Simulation summary

We ran GGA-PBE on V5Ge3 (space group I4/mcm, #140) (at the lattice parameters of Mo5Ge3) and found that its avg. NN distance rNN is 2.570 Å and its average first-shell bond length around the V site is 2.786 Å.
We ran GGA-PBEsol on ordered CdSnS1.5Se0.5 (space group P1, #1) (at the lattice parameters of Pb2Sn2S3Se) and found that its avg. NN distance rNN is 2.621 Å and its average Cd-site bond length (6 nearest neighbors) is 2.899 Å.
When MoNbC2 (space group Pmm2, #25) (+1% biaxial strain in (001), no Poisson relaxation) is calculated with r²SCAN, the avg. NN distance rNN is 2.227 Å, the minimum first-shell distance around C is 2.199 Å and the d_max from C to its first coordination shell is 2.283 Å.
When TiPt3Si3Ge (space group Pm) (+2% uniaxial strain along [010], other dimensions held) is calculated with GGA-PBE, the avg. NN distance rNN is 2.474 Å, the minimum first-shell distance around Pt is 2.422 Å and the d_max from Pt to its first coordination shell is 2.934 Å.
When SnAu (space group Pnma, #62) is calculated with GGA-PBEsol, the avg. NN distance rNN is 2.792 Å, the unit-cell edge length a is 8.618 Å, the lattice parameter b is 3.572 Å, the lattice constant c is 5.549 Å and the average Sn-site bond length (8 nearest neighbors) is 3.051 Å.
When RhAg2Cu2Al5 (space group Cm) (+1.5% shear strain between [001] and [010]) is calculated with GGA-PBE, the avg. NN distance rNN is 2.539 Å, the minimum first-shell distance around Ag is 2.611 Å and the d_max from Ag to its first coordination shell is 2.929 Å.
We ran GGA-PBE on Tl2Ag2AsCl (space group Pmn21, #31) (ε = +2% along [001], all other strain components zero) and found that its avg. NN distance rNN is 2.705 Å, its minimum first-shell distance around Ag is 2.433 Å and its d_max from Ag to its first coordination shell is 2.745 Å.
When MoCrN2 (space group P-3m1, #164) (+2.4% biaxial strain in (0001), no Poisson relaxation) is calculated with GGA-PBE (remark: doubtful), the avg. NN distance rNN is 2.106 Å, the minimum first-shell distance around N is 2.077 Å and the d_max from N to its first coordination shell is 2.194 Å.
When an isolated sheet of ordered Hf0.5Zr0.5SeTe (biaxial strain ε∥ = +3.6%) is calculated with GGA-PBE, the avg. NN distance rNN is 2.779 Å, the distance between the outermost atomic planes is 3.235 Å, the minimum first-shell distance around Se is 2.694 Å and the d_max from Se to its first coordination shell is 2.725 Å.
When NaYF4 (space group R-3m) (on the lattice of NaInF4) is calculated with LDA, the avg. NN distance rNN is 2.182 Å and the average Y-site bond length (8 nearest neighbors) is 2.203 Å.
When a sheet of SnSeS (+3% biaxial strain in its plane) is calculated with LDA, the avg. NN distance rNN is 2.629 Å, the distance between the outermost atomic planes is 3.137 Å, the minimum first-shell distance around Se is 2.698 Å and the d_max from Se to its first coordination shell is 2.701 Å.
When Mo2W3Ta (space group Amm2, #38) (shear strain of +6.75% between the [100] and [001] directions) is calculated with r²SCAN, the avg. NN distance rNN is 2.652 Å, the minimum first-shell distance around W is 2.640 Å and the d_max from W to its first coordination shell is 3.211 Å.
We ran GGA-PBEsol on ScMgS2I (space group I-4m2, #119) (at the lattice parameters of MgScSe2I) and found that its avg. NN distance rNN is 2.642 Å and its average S-site bond length (3 nearest neighbors) is 2.558 Å.
We ran GGA-PBE on GaB4P5 (space group Cm, #8) (shear strain of +2.4% between the [001] and [010] directions) and found that its avg. NN distance rNN is 2.008 Å, its minimum first-shell distance around B is 1.961 Å and its d_max from B to its first coordination shell is 2.029 Å.
We ran GGA-PBEsol on PtPdSi (space group I-4m2) (on the lattice of PtNiSi) and found that its avg. NN distance rNN is 2.379 Å and its average Pd-site bond length (4 nearest neighbors) is 2.379 Å.
We ran GGA-PBE on TaTiO4 (space group P-4m2, #115) (at the lattice parameters of YTaO4) and found that its avg. NN distance rNN is 1.997 Å and its average Ti-site bond length (4 nearest neighbors) is 2.017 Å.
When bismuth oxyselenide (space group I4/mmm, #139) (ε = +4.5% along [001], all other strain components zero) is calculated with GGA-PBEsol, the avg. NN distance rNN is 2.528 Å, the minimum first-shell distance around Se is 3.323 Å and the d_max from Se to its first coordination shell is 3.874 Å.
We ran r²SCAN on NbTiSr2O6 (space group P4/mmm, #123) (at the lattice parameters of Sr2ZrNbO6) and found that its avg. NN distance rNN is 2.197 Å and its average Ti-site bond length (6 nearest neighbors) is 2.049 Å.
When Ti2YCsO6 (space group P4/mmm, #123) (at the lattice parameters of CsLaTi2O6) is calculated with GGA-PBE, the avg. NN distance rNN is 2.140 Å and the average Y-site bond length (12 nearest neighbors) is 2.685 Å.
We ran rev-vdW-DF2 on TaFeSe4 (space group P-6m2, #187) (at the lattice parameters of FeTaS4) and found that its avg. NN distance rNN is 2.468 Å and its average Se-site bond length (3 nearest neighbors) is 2.468 Å.
We ran r²SCAN on Al2Cu6Nb3Ti (space group P-3m1, #164) (at the lattice parameters of TiNb3Ru6Al2) and found that its avg. NN distance rNN is 2.657 Å and its average Cu-site bond length (8 nearest neighbors) is 2.676 Å.
When an isolated sheet of Nb2PdTe6 (biaxial strain ε∥ = +0.75%) is calculated with r²SCAN, the avg. NN distance rNN is 2.727 Å, the distance between the outermost atomic planes is 4.208 Å, the minimum first-shell distance around Nb is 2.826 Å and the d_max from Nb to its first coordination shell is 2.967 Å.
When HfZr2TiO8 (space group C222) (-3% biaxial strain in the (001) plane, other dimensions held) is calculated with GGA-PBEsol, the avg. NN distance rNN is 1.966 Å, the minimum first-shell distance around Ti is 1.919 Å and the d_max from Ti to its first coordination shell is 1.976 Å.
When nickel (space group Fm-3m, #225) (ε = +1.6% along [001], all other strain components zero) is calculated with GGA-PBEsol, the avg. NN distance rNN is 2.448 Å, the minimum first-shell distance around Ni is 2.448 Å and the d_max from Ni to its first coordination shell is 2.468 Å.
We ran GGA-PBE on ScRe6Ge6 (space group P6/mmm) (on the lattice of ScMn6Ge6) and found that its avg. NN distance rNN is 2.519 Å and its average Re-site bond length (10 nearest neighbors) is 2.565 Å.
We ran GGA-PBEsol on ErGa2 (space group P6/mmm) (+1% biaxial strain in the (10-10) plane, other dimensions held) and found that its avg. NN distance rNN is 2.712 Å, its minimum first-shell distance around Ga is 2.525 Å and its d_max from Ga to its first coordination shell is 2.540 Å.
We ran GGA-PBE on A15 PbV3 (ε = +1.6% along [111], all other strain components zero) and found that its avg. NN distance rNN is 2.598 Å, its minimum first-shell distance around V is 2.524 Å and its d_max from V to its first coordination shell is 3.132 Å.
We ran GGA-PBE on a sheet of ZrSeS (on the lattice of SnSeS) and found that its avg. NN distance rNN is 2.623 Å, its distance between the outermost atomic planes is 3.193 Å and its average Zr-site bond length (6 nearest neighbors) is 2.649 Å.
We ran GGA-PBE on PbSi2Ge3 (space group I-4m2) (on the lattice of SnSi2Ge3) and found that its avg. NN distance rNN is 2.471 Å and its average Pb-site bond length (4 nearest neighbors) is 2.669 Å.
We ran GGA-PBE on ordered In0.5Al0.5Bi (space group Pmm2, #25) (at the lattice parameters of InAlSb2) and found that its avg. NN distance rNN is 2.951 Å and its average Bi-site bond length (8 nearest neighbors) is 3.172 Å.
When ZrSi3O8 (space group P3) (on the lattice of TiSi3O8) is calculated with GGA-PBE, the avg. NN distance rNN is 1.643 Å and the average Zr-site bond length (4 nearest neighbors) is 1.950 Å.
We ran GGA-PBEsol on zincblende zinc selenide (space group F-43m, #216) (-2.25% biaxial strain in (110), no Poisson relaxation) and found that its avg. NN distance rNN is 2.401 Å, its minimum first-shell distance around Se is 2.401 Å and its d_max from Se to its first coordination shell is 2.409 Å.